Calculated properties

We ran DFT (PBEsol) on the (110) surface of LaTa2Ru3 in P4/mmm (8.9 Å film) and found that its DOS within ~0.2 eV of E_F is 0.937 states/eV per atom.
We ran r2SCAN meta-GGA on a (001)-oriented surface of Pt2Rh in I41/amd (5.8 Å thin film) and found that its DOS within ~0.2 eV of E_F is 1.861 states/eV per atom.